Formula  Case  Functional  Remark  Result
elementary step AlH₂Cl* → AlHCl* + H* at the Al/Ni-terminated (110) surface of NiAl  -  rev-vdW-DF2  -  length of the breaking Al-H bond in the transition state 2.25 Å; magnitude of the imaginary vibrational wavenumber at the saddle point, slab kept rigid 292 1/cm; net Bader charge on the adsorbate in the activated complex 0.20 e
reaction AlH(N(CH3)3)* → Al(N(CH3)3)* + H* on Al-terminated Al3Ta(110)  -  rev-vdW-DF2  the saddle has no imaginary mode on a rigid slab  length of the breaking Al-H bond in the transition state 2.94 Å; net Bader charge on the adsorbate in the activated complex -0.46 e; zero-point vibrational energy correction to the forward reaction barrier -0.02 eV
AlHCl₂* dissociation to AlCl₂* + H* at the (110) surface of molybdenum  -  rev-vdW-DF2  -  length of the breaking Al-H bond in the transition state 2.11 Å; magnitude of the imaginary vibrational wavenumber at the saddle point, slab kept rigid 574 1/cm; net Bader charge on the adsorbate in the activated complex -0.32 e; zero-point vibrational energy correction to the forward reaction barrier -0.06 eV
the reaction AlH3Br* + TiBr3* → TiHBr3* + AlH2Br* on Al-terminated γ-TiAl(110)  -  rev-vdW-DF2  further bonds break past the saddle  length of the breaking Al-H bond in the transition state 2.17 Å; H···Ti distance in the TS geometry (bond making) 2.65 Å; magnitude of the imaginary vibrational wavenumber at the saddle point, slab kept rigid 527 1/cm; net Bader charge on the adsorbate in the activated complex -2.77 e; zero-point vibrational energy correction to the forward reaction barrier -0.03 eV
the reaction TiCpCl2* + AlH(CH3)2Cl* → TiHCpCl2* + Al(CH3)2Cl* on Al-terminated Al3Ti(110)  -  rev-vdW-DF2  a much lower path may exist  length of the breaking Al-H bond in the transition state 2.01 Å; Ti···H distance in the TS geometry (bond making) 2.54 Å; magnitude of the imaginary vibrational wavenumber at the saddle point, slab kept rigid 187 1/cm; net Bader charge on the adsorbate in the activated complex -1.46 e; zero-point vibrational energy correction to the forward reaction barrier -0.03 eV
loss of one H from AlH₃(N(CH₃)₃)* to form AlH₂(N(CH₃)₃)* and H* on copper (111)  -  rev-vdW-DF2  it probably has a faster way to split  length of the breaking Al-H bond in the transition state 2.02 Å; magnitude of the imaginary vibrational wavenumber at the saddle point, slab kept rigid 267 1/cm; net Bader charge on the adsorbate in the activated complex 0.39 e; zero-point vibrational energy correction to the forward reaction barrier -0.07 eV
elementary step AlH₃F* + * → AlH₂F* + H* on RuAl(100) with Al termination  -  rev-vdW-DF2  -  length of the breaking Al-H bond in the transition state 3.37 Å; magnitude of the imaginary vibrational wavenumber at the saddle point, slab kept rigid 266 1/cm; net Bader charge on the adsorbate in the activated complex -1.20 e; zero-point vibrational energy correction to the forward reaction barrier -0.09 eV
reaction AlH2(Cp)* → AlH(Cp)* + H* on Al/Ir-terminated IrAl(110)  -  rev-vdW-DF2  the saddle has no imaginary mode on a rigid slab  length of the breaking Al-H bond in the transition state 3.17 Å; net Bader charge on the adsorbate in the activated complex 0.14 e; zero-point vibrational energy correction to the forward reaction barrier -0.07 eV
reaction AlH(acac)* → Al(acac)* + H* on Al/Sc-terminated Al3Sc(111)  acac: acetylacetonate  rev-vdW-DF2  -  length of the breaking Al-H bond in the transition state 1.85 Å; magnitude of the imaginary vibrational wavenumber at the saddle point, slab kept rigid 13 1/cm; net Bader charge on the adsorbate in the activated complex -0.83 e; zero-point vibrational energy correction to the forward reaction barrier -0.07 eV
reaction AlH2(hfac)* → AlH(hfac)* + H* on Rh(111)  hfac: hexafluoroacetylacetonate  rev-vdW-DF2  the barrier may be too low, as DFT didn't follow the whole path  length of the breaking Al-H bond in the transition state 2.33 Å; magnitude of the imaginary vibrational wavenumber at the saddle point, slab kept rigid 365 1/cm; net Bader charge on the adsorbate in the activated complex 0.01 e; zero-point vibrational energy correction to the forward reaction barrier -0.04 eV
dissociation of adsorbed AlH₃ into AlH₂* and H* on Al-terminated θ-CuAl₂(001)  -  rev-vdW-DF2  the saddle is mainly another motion than the bond's breaking  length of the breaking Al-H bond in the transition state 2.83 Å; magnitude of the imaginary vibrational wavenumber at the saddle point, slab kept rigid 248 1/cm; net Bader charge on the adsorbate in the activated complex -1.48 e; zero-point vibrational energy correction to the forward reaction barrier -0.07 eV
the reaction AlH3(N(CH3)3)* → AlH2(N(CH3)3)* + H* on Ni(111)  -  rev-vdW-DF2  it probably has a faster way to split  length of the breaking Al-H bond in the transition state 2.01 Å; magnitude of the imaginary vibrational wavenumber at the saddle point, slab kept rigid 220 1/cm; net Bader charge on the adsorbate in the activated complex 0.82 e; zero-point vibrational energy correction to the forward reaction barrier -0.04 eV